Formula	Space group	System	Functional	Remark	Computed minimum direct band gap [eV]
BiAgO2	P4mm	at 3 GPa	HSE06	-	1.470
ScAl3N4	Pm-3m	+3% uniaxial strain along [110], other dimensions held	PBE	-	1.878
ordered AlP0.5Sb0.5	R3m	-1% uniaxial strain along [0001]	HSE06@PBE	-	1.011
MoWS3Se	P3m1	-0.75% biaxial strain in the (0001) plane	GFN1-xTB (tight binding)	doubtful: it relaxed to a cell whose proportions differ from the given one's by over 8%	0.881
GaPSe4	I-4	-2.4% biaxial strain in the (001) plane	HSE06@PBE	-	2.800
WLiCsO4	F-43m	-	PBE	-	4.482
NbTaLi2O6	C2	+1.5% biaxial strain in the (001) plane, other dimensions held	PBE	-	3.812
CaInNH2	P-6m2	-	HSE06	-	1.541